{"formula": "PbGeSi6C6Sn2", "sg": "Pm", "xc": "r2SCAN", "density of states within about 0.4 eV of the Fermi level [states/eV per atom]": 0.143}
{"formula": "AlAsGa₃P₃", "sg": "Cm", "case": "(010) slab, 3.9 Å thick film", "xc": "HSE06@PBE", "electron affinity [eV]": 3.44}
{"formula": "AlGa₆InO₁₂", "sg": "P1", "xc": "PBEsol", "volume [Å³/atom]": 10.8}
{"formula": "La₂Sb", "sg": "I4/mmm", "case": "(100) slab, 7.0 Å thick film", "xc": "revPBE", "density of states within about 0.2 eV of the Fermi level [states/eV per atom]": 1.522}
{"formula": "Bi3SbTe6", "sg": "P1", "case": "neutral Sb-on-Te antisite (site 3 of 6), 30-atom cell", "xc": "r2SCAN+D3(BJ)", "calculated widest gap near the Fermi level [eV]": 0.523, "calculated gap between filled and empty levels [eV]": 0.000}
{"formula": "cuprostibite (Cu₂Sb)", "xc": "PBE+D3(BJ)", "density of states within about 0.2 eV of the Fermi level [states/eV per atom]": 0.308}
{"formula": "CdNiPt₂", "sg": "C2/m", "case": "(010) slab, 5.5 Å thick film", "xc": "LDA", "density of states within about 0.2 eV of the Fermi level [states/eV per atom]": 1.647}
{"formula": "BaCa₈Sr", "sg": "P4/m", "case": "(110) slab, 6.2 Å thick film", "xc": "r2SCAN", "remark": "doubtful: it includes the strain energy of another functional's geometry", "surface energy [J/m2]": 0.57}
{"formula": "Al₃Ga₂InN₆", "sg": "P1", "case": "V(N)× (site 4 of 6), 36 atoms per supercell", "xc": "r2SCAN", "largest spin moment on one atom [μB]": 0.081}
{"formula": "BiGeSbTe₄", "sg": "R3m", "case": "freestanding sheet, 1-layer-thick film", "xc": "rev-vdW-DF2", "remark": "doubtful", "electron affinity [eV]": 5.01}
{"formula": "MoS₅SeW₂", "sg": "Cm", "xc": "r2SCAN+D3(BJ)", "remark": "doubtful", "mean electron mass [m_e]": 0.63}
{"formula": "diamond cubic Sn", "case": "V(Sn)×, 32-atom supercell, referenced to the pure elements", "xc": "PET-OMAD-S (machine-learned potential)", "defect formation energy [eV]": 1.51, "experiment": "Sn (β, I41/amd): vacancy formation energy = 0.51 eV"}